DFT results

Q: What does r2SCAN meta-GGA give for a neutral Cd monovacancy in Cd3Zn7Al4Se15 [#1] (cadmium chemical potential at its upper limit)?
A: The defect formation enthalpy ΔH_f is 0.30 eV.

Q: What does r2SCAN meta-GGA give for a neutral Ni vacancy in ScTiNi2Pt4 [I4/mmm] (Ni-rich)?
A: The defect formation enthalpy ΔH_f is 1.38 eV.

Q: What does r2SCAN meta-GGA give for a neutral Zn monovacancy in Pd6Zn2Si [#189] (zinc chemical potential at its upper limit)?
A: The defect formation enthalpy ΔH_f is 2.11 eV.

Task: estimate the r2SCAN meta-GGA result for a neutral Ge monovacancy in Ga2Ge2AsTe [#164] (germanium chemical potential at its upper limit).
Answer: defect formation enthalpy ΔH_f 2.52 eV

Task: estimate the r2SCAN meta-GGA result for a neutral N monovacancy in Li32ScHf15N31 [#8] (nitrogen chemical potential at its upper limit).
Answer: defect formation enthalpy ΔH_f 4.56 eV

Task: estimate the r2SCAN meta-GGA result for a neutral Zr monovacancy in Zr6Co5Bi6 [#25] (zirconium chemical potential at its upper limit).
Answer: defect formation enthalpy ΔH_f 0.28 eV

Q: What does r2SCAN meta-GGA give for a neutral S monovacancy in K2Li2BaNiAs2S2 [#51] (sulfur chemical potential at its upper limit)?
A: The defect formation enthalpy ΔH_f is 5.02 eV.

Task: estimate the r2SCAN+rVV10 result for a neutral Ge monovacancy in Bi4GeTe7 [#164] (germanium chemical potential at its upper limit).
Answer: defect formation enthalpy ΔH_f 0.54 eV

Task: estimate the r2SCAN+rVV10 result for a neutral Se monovacancy in ScGeSe3 [#162] (selenium chemical potential at its upper limit).
Answer: defect formation enthalpy ΔH_f 2.09 eV

Q: What does r2SCAN+rVV10 give for a neutral Se monovacancy in LiCa2AsSe [#194] (selenium chemical potential at its upper limit)?
A: The defect formation enthalpy ΔH_f is 5.15 eV.

Q: What does r2SCAN meta-GGA give for a neutral O vacancy in BaSr3Ga2Nb2O12 [P42/mcm] (O-rich)?
A: The defect formation enthalpy ΔH_f is 5.71 eV.

Task: estimate the r2SCAN meta-GGA result for a neutral O monovacancy in TiSn7O16 [#71] (oxygen chemical potential at its upper limit).
Answer: defect formation enthalpy ΔH_f 4.38 eV

Q: What does r2SCAN+U give for a neutral O monovacancy in CoGeTeO6 [#8] (oxygen chemical potential at its upper limit)?
A: The defect formation enthalpy ΔH_f is 1.36 eV.

Task: estimate the r2SCAN+rVV10 result for a neutral In monovacancy in In3BiSe [#11] (indium chemical potential at its upper limit).
Answer: defect formation enthalpy ΔH_f 0.49 eV

Task: estimate the r2SCAN meta-GGA result for a neutral N monovacancy in Zr11SnN16 [#6] (nitrogen chemical potential at its upper limit).
Answer: defect formation enthalpy ΔH_f 1.94 eV

Task: estimate the r2SCAN+rVV10 result for a neutral Te monovacancy in BaYCuTe3 [#63] (tellurium chemical potential at its upper limit).
Answer: defect formation enthalpy ΔH_f 3.42 eV